compound & space group & case & method & remark & defect formation enthalpy ΔHf [eV] \\
\hline
Hf5N6Ti & P-6m2 & neutral Ti vacancy (V(Ti)), 48-atom host supercell, chemical potentials taken from the elemental phases & GGA-PBEsol & doubtful & 4.54 \\
Cd3STe2 & P3m1 & neutral S vacancy (V(S)) (site 1 of 2), 48-atom host supercell, chemical potentials taken from the elemental phases & r2SCAN+SOC & doubtful: it includes the strain energy of another functional's geometry & 2.84 \\
As4GaIn4Sb & Imm2 & neutral Ga on the In site (Ga(In)) (site 1 of 4), 30-atom host supercell, chemical potentials taken from the elemental phases & GGA-PBEsol & - & -0.16 \\
Si15Sn & Cm & neutral Sn on the Si site (Sn(Si)) (site 4 of 15), Sn-rich environment, 48 atoms per supercell & HSE06 hybrid DFT & doubtful: it includes the strain energy of another functional's geometry & 0.54 \\
AlRb6Sb3 & P2_1/m & neutral Rb self-interstitial (Rb(i)), 40-atom host supercell, chemical potentials taken from the elemental phases & GGA-PBEsol & doubtful & 1.30 \\
As3Ca2Pd6 & P31m & neutral As on the Pd site (As(Pd)) (10-fold site), 33-atom host supercell, chemical potentials taken from the elemental phases & r2SCAN meta-GGA & - & 0.63 \\
Al3Ru6TaTi2 & P-3m1 & neutral Al vacancy (V(Al)) (site 1 of 2), 36-atom host supercell, chemical potentials taken from the elemental phases & vdW-DF-cx & doubtful: it includes the strain energy of another functional's geometry & 5.36 \\
Nb3P4Ta & P1 & neutral P vacancy (V(P)) (site 4 of 5), 32-atom host supercell, chemical potentials taken from the elemental phases & PET-MAD-S 1.6 (machine-learned potential) & - & 3.89 \\
MgS4SnTl2 & I-42m & neutral S self-interstitial (S(i)), 32-atom host supercell, chemical potentials taken from the elemental phases & DFT-LDA & doubtful: it includes the strain energy of another functional's geometry & 0.34 \\
Cu3FeSe4 & P-43m & neutral Se vacancy (V(Se)), 32-atom host supercell, chemical potentials taken from the elemental phases & GGA-PBEsol & - & 2.25 \\
CdZn3O4 & P21 & neutral Cd vacancy, 32-atom cell, from the pure elements & HSE06 hybrid DFT & doubtful: it includes the strain energy of another functional's geometry & 5.50 \\
NbMo2Se6 & - & neutral Se vacancy (next to 3 Mo) in a sheet, 27-atom cell, from the pure elements & BEEF-vdW & doubtful: it includes the strain energy of another functional's geometry & 2.54 \\
PtSe & P4_2/m & neutral Pt vacancy (V(Pt)) (site 1 of 3), Pt-rich environment, 32 atoms per supercell & SevenNet-l3i5 (machine-learned potential) & - & 0.79 \\
InAs & P42/mnm & neutral In interstitial, 32-atom cell, In-rich & PBEsol+D3 & doubtful: it includes the strain energy of another functional's geometry & 1.01 \\
AsPSb2Zr4 & P-3m1 & neutral Sb vacancy (V(Sb)), 32-atom host supercell, chemical potentials taken from the elemental phases & r2SCAN+SOC & doubtful: it includes the strain energy of another functional's geometry & 3.54 \\
MgPtCu4 & F-43m & neutral Pt vacancy, 24-atom cell, from the pure elements & r2SCAN meta-GGA & - & 2.30 \\
Al3Sc12Zr & P4/mmm & neutral Al vacancy (V(Al)) (site 2 of 2), 32-atom host supercell, chemical potentials taken from the elemental phases & r2SCAN meta-GGA & - & 3.54 \\
Cu2MoTe4 & I-4 & neutral Te vacancy (V(Te)), 35-atom host supercell, chemical potentials taken from the elemental phases & WC & doubtful: it includes the strain energy of another functional's geometry & 2.56 \\
N2OZr2 & C2/m & neutral Zr vacancy (V(Zr)) (5-fold site), 30-atom host supercell, chemical potentials taken from the elemental phases & MACE-MPA-0 (machine-learned potential) & - & 9.08 \\
MgTe3Zn2 & I-4m2 & neutral Mg on the Zn site (Mg(Zn)), 30-atom host supercell, chemical potentials taken from the elemental phases & HSE06 hybrid DFT & doubtful: it includes the strain energy of another functional's geometry & -0.79 \\
HfS10Ti4 & P-3m1 & neutral Ti vacancy (V(Ti)) (site 1 of 2), 45-atom host supercell, chemical potentials taken from the elemental phases & r2SCAN+D3(BJ) & - & 6.33 \\
Sc5AlN6 & Cmmm & neutral H interstitial, 24-atom cell, from the pure elements & SevenNet-l3i5 (machine-learned potential) & - & 0.83 \\
MoNb14Ta & P4/mmm & neutral Nb vacancy (V(Nb)) (site 4 of 5), 32-atom host supercell, chemical potentials taken from the elemental phases & r2SCAN+SOC & doubtful: it includes the strain energy of another functional's geometry & 2.55 \\
CoSn2Zr6 & P-62m & neutral Zr on the Sn site (Zr(Sn)), 27-atom host supercell, chemical potentials taken from the elemental phases & MACE-MPA-0 (machine-learned potential) & - & 2.11 \\